PET-OMat-S (machine-learned potential) run on TaRuN₂ (P6̄) (remark: without LO-TO splitting) finished: highest zone-center phonon frequency = 711 cm⁻¹
r2SCAN run on In₂Ga₃P₂As₃ (Imm2), at 1 GPa finished: mean electron effective mass = 0.07 electron masses
LDA run on ordered Zr₀.₅Hf₀.₅N (P4/mmm) finished: elastic Debye temperature = 588.9 K
LAK run on BaFe₂PAs (I4mm), +2.4% uniaxial strain along [110] finished: density of states within about 0.2 eV of the Fermi level = 0.555 states/eV per atom